GGA-PBEsol run on orthorhombic ordered Sc₀.₅In₀.₂₅Ga₀.₂₅N (space group Ima2, No. 46), at 7.5 gigapascals finished: calculated band-gap energy = 2.05 eV
BEEF-vdW run on cubic InCr₄NiSe₈ (space group F4̄3m, No. 216), +0.75% uniaxial deformation along [001] (remark: doubtful) finished: calculated band-gap energy = 0.00 eV